Computed values

RS-DDH predicts that C13H10N4O5 (space group C2) has a computed E_gap of 4.08 eV.

HSE06 gives Sc4PdAg3 (space group P4/mmm) a bulk modulus B of 90 GPa.

HSE06 predicts that CrN (space group I4/mmm) (-1% biaxial strain in the (110) plane) has a magnetic moment of 0.00 Bohr magnetons per atom.

mBJ predicts that VPbO3 (space group P2_1/m) (FM ordering) has a maximum site-projected spin moment of 0.947 Bohr magnetons.

optB88-vdW gives NbW2S5Te (space group P3m1) a density of states within about 0.2 eV of the Fermi energy of 0.335 states/eV per atom.

r2SCAN+rVV10 gives Mo5Ta3 (space group Imm2) (8 GPa) a computed E_gap of 0.00 eV.

rev-vdW-DF2 gives SiSSe (space group P222_1) a configurational energy (Pmm2 ordering taken as zero) of -13.46 meV/atom.

SCAN+rVV10 gives SnMnGe (space group I4mm) a magnetic moment of 0.99 Bohr magnetons per atom.

HISS predicts that PdCoFe10 (space group P-1) has a density of states within about 0.4 eV of the Fermi energy of 0.275 states/eV per atom, a spin polarization near the Fermi level of -27.21 % and a maximum site-projected spin moment of 3.175 Bohr magnetons.

MVS predicts that La2STeH2 (space group P-3m1) (+3% [1-100] uniaxial strain, lateral dimensions fixed) has an electron effective mass m* of 0.42 m_0.

GGA-PBEsol predicts that CdPb2Te3 (space group I4/mmm) has a lowest optical phonon frequency at Γ (imaginary shown as negative) of -33.61 1/cm.

GGA-PBEsol gives Li2InGaS4 (space group I-42m) (remark: without LO-TO splitting) a highest-frequency Γ mode without LO–TO splitting of 390 1/cm.

HSE06 gives InAl3Sc2N6 (space group P1) a strong-absorption edge at α = 10 × 10⁴ cm⁻¹ of 4.613 eV, a reflectivity at 589 nm of 17.16 %, an index of refraction n for 589 nm light of 2.414, a 589 nm extinction coefficient of 0.000, an index of refraction n for 193 nm light of 2.883 and a 193 nm extinction coefficient of 1.803.

r2SCAN+D3(BJ) predicts that W2Mo2S2Te5Se (space group Cm) (+3% biaxial strain in the (001) plane) has a computed E_g^dir of 1.006 eV.

M06-HF gives stannite Cu2ZnSiTe4 (space group I-42m) (+2.4% biaxial strain in the (001) plane, other dimensions held) a computed E_gap of 5.70 eV. Experimentally, unstrained Cu2ZnSiTe4 (stannite, I-42m) has a band gap of 1.47 eV (300 K, direct).

PET-OMat-S (machine-learned potential) gives TiBaP2 (space group P4/nmm) a formation energy of -1.06 eV/atom.

vdW-DF2 gives CuPdV3 (space group I4mm) (+3% (001) biaxial strain, out-of-plane dimension fixed) a density of states within about 0.2 eV of the Fermi energy of 0.940 states/eV per atom.

HSE06 predicts that CdPbSn4Se6 (space group C2/m) has a strong-absorption edge at α = 10 × 10⁴ cm⁻¹ of 1.311 eV, a reflectivity at 589 nm of 53.53 %, an index of refraction n for 589 nm light of 5.039, a 589 nm extinction coefficient of 2.628, an index of refraction n for 193 nm light of 0.936 and a 193 nm extinction coefficient of 1.543.

r²SCAN gives FeCuCl3I (space group P1) (remark: not the ground state) a magnetic moment of 0.83 Bohr magnetons per atom.

PET-MAD-S 1.6+D3(BJ) (machine-learned potential) gives C11H6ClO3P (space group P-1) a lowest optical phonon frequency at Γ (imaginary shown as negative) of 41.78 1/cm.

r2SCAN+D3(BJ) predicts that ordered BeBr1.5I0.5 (space group Cm) has a mean atomic volume of 29.0 Å^3/atom.

SevenNet-0 (machine-learned potential) predicts that CoRuMoNb (space group F-43m) (uniaxial [111] strain of -2.4%) has an energy relative to the unstrained structure of 4.439 meV/atom and a tension-positive uniaxial stress of -4.084 GPa.

r²SCAN predicts that NiAuO2 (space group C2/c) has a magnetic moment of 0.34 Bohr magnetons per atom.

r²SCAN gives NiSr3As2O9 (space group P-3m1) (lattice fixed to that of Sr3NiSb2O9) a density of states within about 0.4 eV of the Fermi energy of 0.327 states/eV per atom, a spin polarization near the Fermi level of -21.79 % and a maximum site-projected spin moment of 1.714 Bohr magnetons.

PET-OMat-S (machine-learned potential) gives Al3In4NP6 (space group R3m) a stiffness matrix element C44 of 33.23 GPa, a ν_H of 0.279, a Vickers hardness H_V from an empirical formula of 5.671 GPa, an aggregate compressional wave velocity V_P of 5.596 km s⁻¹, a transverse elastic wave velocity in the polycrystal of 3.098 km s⁻¹ and a Debye temperature Θ_D from the average sound velocity of 364.3 K.

GGA-PBEsol predicts that NiInSn (space group P4mm) (at 4 GPa) (remark: doubtful) has a density of states within about 0.2 eV of the Fermi energy of 0.376 states/eV per atom.

GGA-PBEsol predicts that V2WTiC4 (space group C2/m) has a bulk modulus B of 328 GPa.

r²SCAN predicts that AlLi2H5 (space group P4/mmm) has a calculated density of 0.942 g cm⁻³, a mean nearest-neighbour distance of 1.863 Å, a lattice constant a of 5.003 Å, a cell length c of 3.232 Å and a mean Li-site bond distance (CN = 10) of 2.417 Å.

r²SCAN gives vanadium hemicarbide (V2C) (space group Pnma) a formation energy of -0.61 eV/atom. In the lab, V2C (phase not stated) shows a formation enthalpy of -35.4 kcal/mol (298 K).

GGA-PBEsol predicts that Nb4CrMoB4 (space group P4/m) has a density of states within about 0.2 eV of the Fermi energy of 0.334 states/eV per atom.

HSE06 predicts that Ni3PdTi2HfP4 (space group Pm) (biaxially strained by +2% in the (001) plane) has a mean atomic volume of 14.4 Å^3/atom.

SOGGA gives In6BAsP2Sb4 (space group Cm) a formation energy of 0.09 eV/atom.